Calculated properties

When the Se_S defect in trigonal Pd2AgS3 (P-3m1, trigonal) (1 in every 18 substituted) is calculated with PET-MAD-S 1.6 (machine-learned potential), the substitution energy is 0.1 eV.
We ran r2SCAN on the K_Sr defect (site 3 of 3) in rhombohedral Sr3Sc4O9 (R3, rhombohedral) (1 in every 6 substituted) and found that its lattice constant a is 5.674 Å, its lattice constant c is 23.76 Å, its mean distance from the doped site to its 3 nearest neighbours is 2.734 Å and its change in volume per atom is 0.767 %.
We ran LDA on the tetragonal Hf2TiNi (110) surface (P4/mmm, tetragonal) (film thickness 8.8 Å) and found that its density of states within about 0.2 eV of the Fermi level is 1.298 states/eV per atom.
When the S_O defect in 2H-silver aluminum oxide (6.25% S doping) is calculated with vdW-DF, the calculated widest gap near the Fermi level is 1.293 eV and the calculated gap between filled and empty levels is 1.293 eV. In the lab, undoped AgAlO2 (β, cristobalite type) shows a band gap of 2.95 eV.
We ran r²SCAN+SOC on Sc2Cu2Hf2AsS7 (Pmc21) (far pair) and found that its calculated gap between filled and empty levels is 0.000 eV.
We ran PET-OMat-S (machine-learned potential) on Al5Ga3P4As4 (P1) and found that its transverse speed of sound in a polycrystal is 2.252 km/s and its elastic Debye temperature is 289.3 K.
When Pt substituting for Co (site 5 of 8) in Co8NiAg (P3m1) (12.5% Pt) is calculated with PBEsol, the density of states within about 0.4 eV of the Fermi level is 0.929 states/eV per atom, the spin polarisation near the Fermi level is -59.69 %, the net spin moment of the cell is 12.74 μB and the largest spin moment on one atom is 1.832 μB.
We ran LDA on a 2D sheet of orthorhombic thallium oxychloride (Pmmn, orthorhombic) (2-layer) and found that its electron affinity is 6.6 eV.
We ran HSE06 on the I_Se defect (site 1 of 2) in triclinic ordered MoSe0.5Te1.5 (P1, triclinic) (1 in every 4 substituted) (remark: doubtful: it includes the strain energy of another functional's geometry) and found that its substitution energy is 1.7 eV.
When the trigonal LaSnSbO6 (11-20) surface (P312, trigonal) (film thickness 10.7 Å) is calculated with r2SCAN, the ionization energy is 7.2 eV.
We ran PBEsol on Co substituting for W in WAs2 (C2/m) (1 in 12) and found that its density of states within about 0.4 eV of the Fermi level is 0.410 states/eV per atom.
We ran r²SCAN+SOC on CaPdIn4 (P21/m) and found that its density of states within about 0.4 eV of the Fermi level is 0.337 states/eV per atom.
When the W_Pd defect in trigonal palladium ditelluride (P-3m1, trigonal) (1 in every 9 substituted) is calculated with MS1 (remark: doubtful: it includes the strain energy of another functional's geometry), the substitution energy is 2.9 eV.
When the neutral V_Sb defect in a sheet of MnSbTe (36-site supercell) is calculated with r2SCAN (remark: doubtful), the work function is 4.8 eV.
When the neutral Nb_Zr defect (site 2 of 2) in trigonal Zr2Ti3NbN6 (P3m1, trigonal) (48-site supercell) is calculated with r2SCAN (remark: doubtful: the cells may differ in a second way, such as a distortion that only some of them made, so their differences needn't come from the stated change), the density of states within about 0.4 eV of the Fermi level is 0.387 states/eV per atom.
We ran r²SCAN+D3(BJ) on the neutral P_N defect in trigonal Ga4NP3 (P3m1, trigonal) (32-site supercell) and found that its calculated gap between filled and empty levels is 0.000 eV.
When a (100)-oriented film of TaWAu (about 8 Å thick, with copper in place of the outermost gold) is calculated with HSE06, the work function is 4.1 eV.
When tetragonal HfRhPtAl (I-4m2, tetragonal) is calculated with AM05, the density of states within about 0.4 eV of the Fermi level is 0.368 states/eV per atom.
We ran BEEF-vdW on Fe substituting for Ru (site 1 of 4) in Ru7CoAl8 (Cmmm) (1 in 14) (remark: doubtful) and found that its net spin moment of the cell is 2.286 μB.
When triclinic W3AgRh8 (P1, triclinic) (pair in the far arrangement) is calculated with HSE06 (remark: doubtful: the average over energy may be far from the value at the Fermi level itself, and can even change the other way), the density of states within about 0.4 eV of the Fermi level is 0.458 states/eV per atom.
We ran PBEsol on orthorhombic Ti3AuAl2 (Cmmm, orthorhombic) and found that its volume is 16 Å³/atom.
We ran r2SCAN on RuZn4Cd2 (I4/mmm) and found that its density is 8.272 g/cm³, its mean distance to the nearest neighbour is 2.745 Å, its lattice constant a is 5.489 Å, its lattice constant c is 7.827 Å, its mean distance from Zn to its 10 nearest neighbours is 2.751 Å and its mean distance from Cd to its 10 nearest neighbours is 2.754 Å.
When the zircon-type holmium orthovanadate (110) surface (film thickness 10.0 Å) is calculated with PBEsol, the net magnetic moment is 0.7 μB/atom.
We ran PBEsol on the (110) surface of LaY3In2 (Pmc21) (4.7 Å film) and found that its mean distance to the nearest neighbour is 3.097 Å, its distance between the film's outermost nuclei is 3.342 Å and its shortest distance between two atoms is 2.994 Å.
We ran r²SCAN+SOC on cubic YPd7 (Fm-3m, cubic) (remark: doubtful) and found that its density of states within about 0.4 eV of the Fermi level is 1.017 states/eV per atom.
We ran LDA on monoclinic Mg2Sn2PAs3 (C2, monoclinic) and found that its calculated widest gap near the Fermi level is 0.566 eV and its calculated gap between filled and empty levels is 0.566 eV.
When the (11-20) surface of LaZnAsN (P63mc) (8.0 Å film) is calculated with GAM, the work function is 4.0 eV.
When the tetragonal Hf5N4 (100) surface (I4/m, tetragonal) (film thickness 14.2 Å) is calculated with PBEsol, the density of states within about 0.2 eV of the Fermi level is 0.449 states/eV per atom.
We ran optB86b-vdW on the (110) surface of BaCuSn (C2/m) (8.3 Å film) and found that its density of states within about 0.2 eV of the Fermi level is 0.772 states/eV per atom.
When the tetragonal La2PdGa (110) surface (P4/mmm, tetragonal) (film thickness 12.9 Å) is calculated with LDA (remark: doubtful: it includes the strain energy of another functional's geometry), the surface energy is 1.0 J/m2.
When a neutral Cu-on-Sn antisite in CuSnBiSe3 (P21/m) (24-atom cell) is calculated with LDA, the calculated widest gap near the Fermi level is 0.530 eV and the calculated gap between filled and empty levels is 0.000 eV.
When the (100) surface of WCo2Ni (I-4m2) (5.3 Å film) is calculated with PBEsol+DMFT, the calculated band gap is 0.0 eV.